DFT results

CdZn7S8 [P3m1], Ag substituting for Cd, 1 in 4
functional: r2SCAN
substitutional energy: 1.89 eV

chalcopyrite copper aluminum diselenide, point defect Si$_{\mathrm{Al}}$, 1 in 8
functional: LDA
substitutional energy: 2.43 eV